crystal, case, method, remark, reactant adsorption energy (negative if bound) [eV], "final-state energy with the by-product desorbed, referenced to the isolated reactants [eV]", "ΔE (separated reactants → adsorbed products, before desorption) [eV]", E_des of the gas-phase product [eV]
α-cristobalite SiO2(101) with 4.9 single silanols per nm², "reaction O-H* + Al(acac)3 → O-Al(acac)2* + Hacac (first ligand exchange), 1.63 nm² cell", r2SCAN+rVV10, not checked against measurements, -1.52, -0.62, -1.43, 0.81